DFT results

At the r2SCAN+rVV10 level, KAg2RhCl6 in R-3 shows an EFG tensor eigenvalue Vzz for Rh of 0.40 ×10²¹ V/m², a η of the EFG at Rh of 0.00, an EFG tensor eigenvalue Vzz for Cl of 16.3 ×10²¹ V/m², a η of the EFG at Cl of 0.22, an abs(CQ) for Cl of 32.2 MHz and a highest pure quadrupole resonance frequency of chlorine of 16.2 MHz. According to r²SCAN, tetragonal Be₂Cm₂GeO₇ in P4̄2₁m, tetragonal has an EFG tensor eigenvalue Vzz for Be of -0.45 ×10²¹ V/m², a η of the EFG at Be of 0.64, an abs(CQ) for Be of 0.578 MHz, a highest pure quadrupole resonance frequency of beryllium of 0.308 MHz, an EFG tensor eigenvalue Vzz for Ge of 1.45 ×10²¹ V/m² and a η of the EFG at Ge of 0.00. According to r²SCAN, orthorhombic ScHf₂Al₃ in Imma, orthorhombic has an EFG tensor eigenvalue Vzz for Sc of 0.36 ×10²¹ V/m², a η of the EFG at Sc of 0.69, an abs(CQ) for Sc of 1.91 MHz and a highest pure quadrupole resonance frequency of scandium of 0.388 MHz. According to r2SCAN+U, FeGeF6 in P-1 has an EFG tensor eigenvalue Vzz for Fe of 20.5 ×10²¹ V/m², a η of the EFG at Fe of 0.07, an EFG tensor eigenvalue Vzz for Ge of 1.63 ×10²¹ V/m², a η of the EFG at Ge of 0.68, an abs(CQ) for Ge of 7.73 MHz and a highest pure quadrupole resonance frequency of germanium of 1.24 MHz.